## Cs2Sr(CO3)2 in R-3m
DFT-r2SCAN results
effective mass of electrons: 0.95 m₀

## Cs₄Cl₃F in Cmmm, orthorhombic
r²SCAN+rVV10 results
effective mass of electrons: 0.42 m₀

## SrMnF6 in P-31c
r²SCAN+U results
effective mass of electrons: 38.00 m₀

## SrCuZn₂F₈ in Cmmm, orthorhombic
DFT-r2SCAN results
effective mass of electrons: 48.00 m₀

## Zn2HfCl8 in C2/m
r²SCAN+rVV10 results
effective mass of electrons: 9.40 m₀

## Hg3SbAsS3 in P21/c
r²SCAN+rVV10 results
effective mass of electrons: 0.56 m₀

## C₄H₁₀SeSn in P2₁/c, monoclinic
r²SCAN+rVV10 results
effective mass of electrons: 1.60 m₀

## FrAuCl₄ in C2/c, monoclinic
r²SCAN+rVV10 results
effective mass of electrons: 2.40 m₀

## K₃Ca₂WO₆ in C2/m, monoclinic
r²SCAN+U results
effective mass of electrons: 2.60 m₀

## Li₃Mg₂F₇ in Cmc2₁, orthorhombic
DFT-r2SCAN results
effective mass of electrons: 0.66 m₀

## AgRuO4F in C2/m
DFT-r2SCAN results
effective mass of electrons: 3.50 m₀

## C₁₇H₁₃NO₄Ti in P2₁, monoclinic
r²SCAN+rVV10 results
effective mass of electrons: 3.60 m₀

## CaMg₂Al₂N₄ in Cm, monoclinic
DFT-r2SCAN results
effective mass of electrons: 0.33 m₀

## CrV₁₆O₄₁ in Pmm2, orthorhombic
r²SCAN+U+rVV10 results
effective mass of electrons: 6.40 m₀

## KZnAs in P6₃/mmc, hexagonal
r²SCAN+rVV10 results
effective mass of electrons: 0.10 m₀

## Tl₂SrUBr₈ in P1̄, triclinic
r²SCAN+U results
effective mass of electrons: 46.00 m₀

## Cs₂K₂OBr₂ in I4/mmm, tetragonal
r²SCAN+rVV10 results
effective mass of electrons: 0.41 m₀

## Sr₄Bi₆Se₁₃ in P2₁/m, monoclinic
r²SCAN+rVV10 results
effective mass of electrons: 0.20 m₀

## K₃YPu₂Te₆ in C2/m, monoclinic
r²SCAN+rVV10 results
effective mass of electrons: 18.00 m₀

## C₇H₁₃N₅ in P1̄, triclinic
r²SCAN+rVV10 results
effective mass of electrons: 8.40 m₀

## TmMgInBr₆ in P3̄1c, trigonal
r²SCAN+rVV10 results
effective mass of electrons: 0.99 m₀

## Zn₂ICl₃ in Pmm2, orthorhombic
r²SCAN+rVV10 results
effective mass of electrons: 0.37 m₀

## CsMoO₂F₃ in Imma, orthorhombic
DFT-r2SCAN results
effective mass of electrons: 4.10 m₀

## Na₃Ni₂SnO₆ in P1̄, triclinic
r²SCAN+U results
effective mass of electrons: 3.70 m₀

## CaPtF6 in R-3
DFT-r2SCAN results
effective mass of electrons: 5.80 m₀

## In₂ThCl₆ in P2₁/c, monoclinic
r²SCAN+rVV10 results
effective mass of electrons: 7.60 m₀

## Rb₂(SH)I in P2₁/m, monoclinic
r²SCAN+rVV10 results
effective mass of electrons: 0.37 m₀

## AgGeSbO₅ in C2/c, monoclinic
DFT-r2SCAN results
effective mass of electrons: 0.32 m₀

## Sr2YAgS4 in P2/m
DFT-r2SCAN results
effective mass of electrons: 0.51 m₀

## La₂NiPtO₆ in P2₁/c, monoclinic
r²SCAN+U results
effective mass of electrons: 1.90 m₀

## C₈H₁₀O₄ in P2₁/c, monoclinic
r²SCAN+rVV10 results
effective mass of electrons: 2.70 m₀

## Tl₂CaMgBr₆ in R3̄, rhombohedral
r²SCAN+rVV10 results
effective mass of electrons: 0.70 m₀